First-principles data

| formula | symmetry | case | theory | theoretical band gap [eV] |
|---|---|---|---|---|
| NaLi2CrO4 | I-42m | at 5 GPa | TASK | 0.00 |